Simulation summary

MnNiRh₄Ga₂ [P4/mmm, no. 123] | r2SCAN meta-GGA | energy of formation: -0.56 eV/atom